Au2Ca (Imma), J ⟂ [010] within the (100) surface plane, single crystal, Fuchs-Sondheimer-type diffuse surfaces with p = 0 by r2SCAN + a Boltzmann size-effect model (remark: not checked against measurements; its bulk resistivity comes from a calculation that missed its lab check) → thin-film resistivity at 295 K (5 nm thick) 26.6 μΩ cm, thin-film resistivity at 295 K (10 nm thick) 20.1 μΩ cm, thin-film resistivity at 295 K (20 nm thick) 16.2 μΩ cm